[r2SCAN] melt-quenched amorphous InGaZnO4 (quench rate 270 K/ps), O atom (bonded to 2 Ga and 1 Zn; 3.11 Å from the defect) at an O vacancy holding one H (charge +1; as H on metal; the missing O was bonded to 2 In and 2 Zn; nearest metals Zn at 1.8 Å, Zn at 1.8 Å, In at 2.6 Å, In at 2.7 Å and Ga at 2.8 Å) (remark: such values missed their lab check; a learned potential made the glass): ¹⁷O C_Q = 4.44 MHz, electric field gradient asymmetry parameter = 0.72